Simulation summary

Calculations on Se in an interstitial position in YTaPt6 (#123) with r2SCAN (remark: with the framework broken) yield a single-atom selenium binding energy in the host of -4.57 eV.

With r2SCAN, we obtain for Se in an interstitial position in Ti5Al2C3 (#166) (remark: with one Al atom pushed out of its site, with the framework broken) a single-atom selenium binding energy in the host of 0.04 eV.

With r2SCAN, we obtain for Se in an interstitial position in V12Al3C8 (#193) a single-atom selenium binding energy in the host of -3.54 eV, a volume change on inserting one Se atom of 18.1 Å³ and a change in the cell's net magnetic moment due to a single selenium interstitial of 0.00 Bohr magnetons.

Calculations on Se in an interstitial position in Sc2O3 (#167) with r2SCAN (remark: with the framework broken) yield a single-atom selenium binding energy in the host of -5.74 eV.

With r2SCAN, we obtain for interstitial Se in Zr5O2N (C2/c) (remark: with the framework broken) a single-atom selenium binding energy in the host of -0.01 eV.

Calculations on interstitial Se in TiPtSi (Pnma) with r2SCAN (remark: with the framework broken) yield a single-atom selenium binding energy in the host of -4.95 eV.

Calculations on interstitial Se in Co3Pt5 (Cmmm) with r2SCAN (remark: with the framework broken) yield a single-atom selenium binding energy in the host of -3.30 eV.

With r2SCAN, we obtain for interstitial Se in CaCu6O8 (Fm-3m) a single-atom selenium binding energy in the host of -0.36 eV, a volume change on inserting one Se atom of -3.7 Å³ and a change in the cell's net magnetic moment due to a single selenium interstitial of -0.67 Bohr magnetons.